First-principles data

We ran optB88-vdW on the (11-20) surface of YPt2Al (space group R-3m) (4.3 Å film) and found that its vacuum work function is 4.19 eV.